DFT results

Q: What does DFT-HSE06 give for NaHTe (space group P21/m)?
A: The average distance from the Te site to the atoms in its nearest-neighbour shell is 1.668 Å.

Q: What does DFT-r2SCAN give for barium silver bismuth telluride (BaAgBiTe₃) (space group P2₁/m, #11)?
A: The average distance from the Te site to the atoms in its nearest-neighbour shell is 3.269 Å.